Au self-adatom on Au(100) by transition-state theory on RPBE with r2SCAN+rVV10's prefactor (remark: the same calculation in r2SCAN+rVV10 missed its lab check on barriers) => hop frequency per pathway in the easiest direction at 25 °C 3100 s⁻¹, hop frequency per pathway in the easiest direction at 100 °C 190000 s⁻¹, hop frequency per pathway in the easiest direction at 250 °C 2e+07 s⁻¹, hop frequency per pathway in the easiest direction at 400 °C 2.7e+08 s⁻¹
thermal ALD of Ru on Ru(0001) from Ru(cymene)(chd), then O2, doses: 10 Pa for 2 s then 100 Pa for 10 s, with 5 s purges, chd: 1,3-cyclohexadiene, cymene: p-cymene by a mean-field microkinetic model on optB88-vdW//rev-vdW-DF2 (worse than guessing on published processes) (remark: this model missed its lab check; the model has no sink for the precursor's carbon, so any that stays limits growth; self-limited growth, with solid RuO2 favoured) => net GPC (Ru, 300 °C) 1.9 atoms/nm²